compound	symmetry	case	method	remark	result	measured
HfZr2N3	P-6m2	neutral point defect V_{N} (site 3 of 3), calculated in a cell of 48 atoms	r2SCAN+SOC	-	electronic density of states near the Fermi level (within about 0.4 eV) 0.270 states/eV per atom	-
Ti2TaFe	P4/mmm	neutral point defect Ta_{Fe}, calculated in a cell of 32 atoms	r2SCAN meta-GGA	-	average outward relaxation of the first-neighbor shell around the defect 0.069 angstrom; max. displacement of host atoms 0.072 angstrom	-
MoOI2Cl2	P1	-	PBEsol+DMFT	-	largest paramagnetic-state d-shell local moment at long times 0.082 μB; largest instantaneous d-electron local moment 1.697 μB; quasiparticle mass renormalization 1.076	-
Ta2As3P	C2/m	Pb substituting for As (8-fold site), 1 in 18	HSE06 hybrid DFT	-	substitution energy E_sub 2.6 eV	-
Cu2B2SSe3	C2	point defect P_{S}, 1/4 substitution	mBEEF	doubtful: the moment doesn't fit the electron count, so bands are partly filled on this k-mesh	cell spin magnetic moment 0.888 μB; maximum site-projected spin moment 0.147 μB	-
Cu2HgSiS2Se2	Fmm2	-	PET-OMAD-S (machine-learned potential)	-	cell volume per atom 20 Å³ per atom	-
Al	I4/mmm	point defect Be_{Al}, 1/36 substitution	MACE-MPA-0 (machine-learned potential)	-	substitution energy E_sub 0.7 eV	-
Mo6PtGa	Pm-3	neutral Mo-on-Ga antisite, 32-atom cell	r2SCAN meta-GGA	-	electronic density of states near the Fermi level (within about 0.4 eV) 0.681 states/eV per atom	-
Cd7HgSe7Te	P3m1	neutral point defect H_{i}, pure-element reservoirs, 48-atom supercell	DFT (PBEsol)	doubtful	defect formation enthalpy ΔHf 1.5 eV	-
Sc3Pt7Si4	P-1	point defect Hf_{Sc} (16-fold site), 1/6 substitution	r2SCAN+rVV10+SOC	doubtful: it includes the strain energy of another functional's geometry	substitution energy E_sub 1.0 eV	-
MgAgSn(110) surface	I4/mmm	slab thickness = 4.5 Å	DFT (PBEsol)	-	surface energy σ 0.7 J m⁻²	-
TaAlB	Cmcm	-	r2SCAN+SOC	-	computed energy gap 0.0 eV	-
Pb3O4	Pbam	(100) surface, 6.8 Å film	DFT (PBEsol)	-	computed energy gap 1.7 eV	bulk Pb3O4 (red lead, P42/mbc): band gap 2.14 eV
MgAlB4	P6/mmm	point defect Sn_{Al}, 1/4 substitution	revTPSS	doubtful	substitution energy E_sub 3.2 eV	-
Sc2GeSe	R-3m	-	r2SCAN meta-GGA	-	electronic density of states near the Fermi level (within about 0.2 eV) 0.159 states/eV per atom; average electron speed at the Fermi level 5.575 10⁵ m/s	-
K2Sc2Bi2Se	I4/mmm	neutral point defect V_{Se}, calculated in a cell of 35 atoms	r2SCAN+rVV10+SOC	-	electronic density of states near the Fermi level (within about 0.4 eV) 0.287 states/eV per atom	-
SrPb2O2BrCl	P-1	-	rev-vdW-DF2	doubtful	harmonic mean of the directional hole effective masses 3.167 m₀	-
Ru6Co6Cu3Ni	Fmm2	-	DFT (PBEsol)	-	cell volume per atom 12 Å³ per atom	-
Ca3Ag3As2Sb	P31m	point defect Zn_{Ag}, 1/18 substitution	r2SCAN+SOC	doubtful: it includes the strain energy of another functional's geometry	substitution energy E_sub 0.8 eV	-
SrNi4O8	R-3m	point defect Ge_{O} (site 2 of 2), 1/16 substitution	DFT (PBEsol)	doubtful: the cell isn't fully relaxed	substitution energy E_sub -0.3 eV	-
Co3PtNi3(0001) surface	P63/m	slab thickness = 6.1 Å	MACE-MPA-0 (machine-learned potential)	-	surface energy σ 1.9 J m⁻²	-
In5CPN3	Cm	-	DFT (PBEsol)	doubtful: the cells may differ in a second way, such as a distortion that only some of them made, so their differences needn't come from the stated change	theoretical density 7.213 g/cm³	-
Pb6CdSnS8	P2/m	neutral point defect V_{S} (next to 5 Pb and 1 Sn), pure-element reservoirs, 32-atom supercell	PET-MAD-S 1.6 (machine-learned potential)	-	defect formation enthalpy ΔHf 2.6 eV	-
UHg2(10-10) surface	P6/mmm	slab thickness = 17.6 Å	HSE06 hybrid DFT	doubtful: it includes the strain energy of another functional's geometry	surface energy σ 0.9 J m⁻²	-